Simulation summary

compound  symmetry  method  Reuss bulk modulus at 300 K by PBEsol [GPa]
Li3PrBi2  P-3m1  PBEsol, Reuss's bound at 300 K  37.5
NiSi2P3  Imm2  PBEsol, Reuss's bound at 300 K  111.5